Calculated properties

## Rb2MgSnSe4 (space group I-42m)
r2SCAN+rVV10 results
magnetic moment: 0.00 μB/atom

## Nb3Cu2Pb2 (space group I4/mmm)
DFT (r2SCAN) results
modulus of rigidity (G): 14 GPa
E: 38 GPa

## K12Hg2BiTe5 (space group R-3m, no. 166)
r2SCAN+rVV10 results
modulus of rigidity (G): 6 GPa
E: 16 GPa

## Sr16Co7AuMo8O48 (space group P-1, no. 2)
r2SCAN+U results
E_form: -2.45 eV atom⁻¹

## ScCoPtGa (space group F-43m)
DFT (r2SCAN) results
B_0: 150 GPa

## Ag2GaO3 (space group P6_3/mcm, no. 193), neutral vacancy on the O sublattice
DFT (r2SCAN) results
ΔM_tot per vacancy: 2 μ_B

## CuIn31P31I (space group R3m, no. 160)
DFT (PBEsol) results
modulus of rigidity (G): 31 GPa
E: 80 GPa

## (001) KIr3O6 surface (space group Cmcm, no. 63)
DFT (r2SCAN) results
r2SCAN E_ads(H2, molecular): -0.10 eV

## K2HgSnS4 (space group I-42m)
r2SCAN+rVV10 results
mean specific surface energy of the Wulff polyhedron: 0.40 J/m2
area fraction of the dominant facet family in the Wulff shape: 41 %
particle flatness (Wulff model): 1
elongation ratio of the Wulff shape: 1.76
particle sphericity from the Wulff construction: 0.90
formation energy of a 5 nm nanoparticle: -0.817 eV atom⁻¹

## LaMgSiO4F (space group C2/c, no. 15)
DFT (r2SCAN) results
B_0: 125 GPa

## Cs3Mo5RuSb3Se3 (space group Amm2, no. 38)
r2SCAN+rVV10 results
E_form: -0.51 eV atom⁻¹

## SnP2S6 (space group R3, no. 146)
HSE06+D3 results
E_form: -0.36 eV atom⁻¹

## BaO3 (space group P-42_1m, no. 113)
the study of doping limits (r2SCAN+rVV10, against HSE06's band edges) results
p-type pinning level E_pin − E_VBM: 0.40 eV
n-type Fermi-level pinning position below the conduction band edge: 2.54 eV

## KTa(BO3)2 (space group R-3, no. 148)
DFT (r2SCAN) results
average volume per atom: 12.5 A^3/atom

## SrSnF6 (space group R-3, no. 148)
hybrid DFT (HSE06) results
computed minimum direct band gap: 7.38 eV

## Sc2PtGe6 (space group Cmmm), (131) surface
DFT (r2SCAN) results
vacuum work function: 4.29 eV

## ScIn5Al6O18 (space group Cm)
DFT (r2SCAN) results
modulus of rigidity (G): 74 GPa
E: 194 GPa

## (010) Mg3SeS2 surface (space group Immm, no. 71)
r2SCAN+rVV10 results
specific surface energy: 0.77 J/m2

## Zn16Sn16O47S (space group P1, no. 1)
r2SCANh results
computed fundamental gap including spin–orbit effects: 2.41 eV
ρ: 6.85 g/cm³
decomposition energy (negative if stable): 61 meV atom⁻¹

## Y2HfN3 (space group C2/m, no. 12)
DFT (r2SCAN) results
magnetic moment: 0.00 μB/atom

## La16Ni7CoO32 (space group P2/m, no. 10)
r2SCAN+U results
ρ: 6.93 g/cm³
decomposition energy (negative if stable): 10 meV atom⁻¹

## Y8Rh3Pd21 (space group P-6m2, no. 187), interstitial B
DFT (r2SCAN) results
single-atom boron binding energy in the host: 2.04 eV
relaxation volume of one B interstitial: 6.8 Å^3
change in total cell magnetisation on addition of one boron atom: 3.11 μ_B

## CoNiPt2 (space group I4/mmm)
DFT (r2SCAN) results
magnetic moment: 0.95 μB/atom

## (10-1) PbLa8Ta3O21 surface (space group C2/m, no. 12)
DFT (r2SCAN) results
specific surface energy: 1.29 J/m2